DFT results

With r2SCAN+rVV10, we obtain for SrCN$_2$ (strontium carbodiimide) (space group Pnnm, #58) a density of 3.30 g/cm^3 and an atomization energy per atom of 5.82 eV atom⁻¹.
With DFT (r2SCAN), we obtain for CoNiSiP (space group Pmc2$_1$, #26) a density of 6.35 g/cm^3, an E$_{hull}$ (compound itself excluded from the hull) of 40 meV atom⁻¹, an atomization energy per atom of 4.83 eV atom⁻¹ and an electronic density of states at the Fermi level N(E$_F$) of 0.31 per eV per atom.
With r2SCAN+rVV10, we obtain for InSn3GeTe5 (space group R3m) a density of 6.53 g/cm^3, an E$_{hull}$ (compound itself excluded from the hull) of 44 meV atom⁻¹, an atomization energy per atom of 3.20 eV atom⁻¹ and an electronic density of states at the Fermi level N(E$_F$) of 0.28 per eV per atom.
Calculations on AgBS2 (space group I-42d) with r2SCAN+rVV10 yield a density of 4.76 g/cm^3, an E$_{hull}$ (compound itself excluded from the hull) of 11 meV atom⁻¹ and an atomization energy per atom of 4.23 eV atom⁻¹.
Calculations on Hf$_2$Zr$_2$Os$_2$PdPtSb$_4$ (space group C2, #5) with DFT (r2SCAN) yield a density of 11.14 g/cm^3, an E$_{hull}$ (compound itself excluded from the hull) of 3 meV atom⁻¹ and an atomization energy per atom of 5.86 eV atom⁻¹.
With DFT (r2SCAN), we obtain for TlS (thallium monosulfide) (space group Fm$\bar{3}$m, #225) a density of 8.07 g/cm^3, an E$_{hull}$ (compound itself excluded from the hull) of 59 meV atom⁻¹, an atomization energy per atom of 2.80 eV atom⁻¹ and an electronic density of states at the Fermi level N(E$_F$) of 0.58 per eV per atom. When TlS (tetragonal, I4/mcm) is measured, the density is 7.61 g/cm³.
With r2SCAN+rVV10, we obtain for coloradoite (mercury(II) telluride) a density of 7.84 g/cm^3, an E$_{hull}$ (compound itself excluded from the hull) of -157 meV atom⁻¹, an atomization energy per atom of 1.78 eV atom⁻¹ and an electronic density of states at the Fermi level N(E$_F$) of 0.00 per eV per atom. Measurements on it find a density of 8.17 g/cm³ and a cohesive energy of 1.6 eV per atom (298 K).
With r2SCAN+rVV10, we obtain for BaSe$_2$ (barium diselenide) (space group I4/mcm, #140) a density of 5.25 g/cm^3, an E$_{hull}$ (compound itself excluded from the hull) of 12 meV atom⁻¹ and an atomization energy per atom of 4.17 eV atom⁻¹. When BaSe2 (ThC2 type, C2/c) is measured, the density is 4.94 g/cm³ (X-ray diffraction).